Computed values

| formula | symmetry | system | theory | remark | result |
|---|---|---|---|---|---|
| amorphous InGaZnO4 with 6.9 OH/nm² | - | band of the O-H stretch of OH bonded to In and Zr (mixed with the O-H stretch of OH bonded to Ga; one mode per cell) at the reacting site after the step O-ZrCl3* + H2O → O-ZrCl2(OH)* + HCl (earlier: ZrCl4 binds at O-H and loses Cl as HCl), 1.2 nm² cell | GGA-PBEsol | such values missed their lab check in r2SCAN+rVV10; one small patch, and a learned potential made the glass; other bonds also changed, which the equation doesn't show; the product may have lower forms | harmonic frequency ω 3709 cm⁻¹ |
| SiHI3 surface species on C54-TiSi2(131) with Si and Ti in the outermost layer (axis lengths a < b < c) | - | - | rev-vdW-DF2 | this method missed its lab check on binding energies; some starts fell apart, so it may be short-lived | adsorption Gibbs free energy ΔG_ads(T, p) at T = 200 °C and p = 10 Pa, harmonic approximation -1.65 eV; adsorption Gibbs free energy ΔG_ads(T, p) at T = 300 °C and p = 10 Pa, harmonic approximation -1.39 eV; adsorption Gibbs free energy ΔG_ads(T, p) at T = 400 °C and p = 10 Pa, harmonic approximation -1.13 eV |
| clean Pt(111) surface | - | surface Pt atom (bonded to 9 Pt, and to C of the adsorbate; 0.2 Å above the adsorbate-free surface's top heavy atom; Pt-Pt 2.77 to 2.91 Å, Pt-adsorbate C 1.84 Å) beside reacted Mo(CO)6 (split into C5MoO5 (on Pt) and CO (on Pt)), coverage 0.94 per nm² | r2SCAN ΔSCF on r2SCAN+rVV10 geometries | its lab check passed, but had no case like this; other products may be lower | Pt 4f7/2 core-level binding energy (CLBE, Fermi-level reference, aligned to one measured peak) 72.33 eV; XPS chemical shift of Pt 4f7/2 from the substrate component 1.27 eV; initial-state component of the Pt 4f7/2 binding energy shift with respect to the substrate line 0.85 eV; final-state contribution to the Pt 4f7/2 core-level shift relative to the substrate peak 0.42 eV |
| one Ca atom on free-standing monolayer 1T-PtS2 with one S vacancy in the upper face | - | - | rev-vdW-DF2 on r2SCAN+rVV10 geometries | not checked against measurements; assumes that the spin changes freely | penetration barrier from above, relative to the landing site 2.21 eV; penetration barrier from below, relative to the landing site 2.36 eV |
| SiO2 on polar 4H-SiC surfaces | - | C atom (bonded to 1 Cl at 1.77 Å and 3 Si at 1.87 to 1.88 Å; bonded to the added Cl; 1.0 Å into the 4H-SiC from the interface at the C face (000-1) of 4H-SiC) at a C dangling bond (backed by three Si) with added Cl (charge 0; 0.1 Å into the 4H-SiC from the interface at the C face (000-1) of 4H-SiC) in a stack | PBEsol ΔSCF on HSE06 geometries | atoms' shifts narrowly missed their lab check; one small model of the interface | ΔEB(C 1s) relative to the same atom in the defect-free system 1.12 eV; initial-state C 1s binding energy shift relative to the same atom in the defect-free structure 1.28 eV; core-hole screening contribution to the C 1s shift with respect to the same atom in the absence of the defect -0.16 eV |
| HfZrO4 | Pc | F on O's site next to La on Hf's site, polar orthorhombic phase, Hf and Zr in alternate (001) planes, charge -1, spin 1/2, on the O site with 1 Hf and 2 Zr at a mean 2.11 Å, about C1 symmetry, nucleus: Zr with 6 O at 2.10 to 2.40 Å and 1 F at 2.16 Å, with the most spin | HSE | hardly checked against measurements for such a metal; the orbital term is left out, and may be large; the isotropic part lacks core polarization | b(⁹¹Zr) (axial hf coupling, A∥ = a + 2b) -13.5 MHz |
| BAs | F-43m | in compression along [110], other stresses relaxed | r²SCAN | - | σ_true (compression positive) at compressive strain ε = 22% 57.6 GPa |
| Al | Fm-3m | dissolved Ag | r²SCAN | this method missed its lab check on differences between solutes | Q_vac (equilibrium, from the most stable site) 1.40 eV |